Simulation summary

Task: estimate the GGA-PBE result for Cs4MnAs2Cl12 (space group R-3m, no. 166) (+1.5% uniaxial strain along [1-100]).
Answer: net spin moment 0.3 μ_B/atom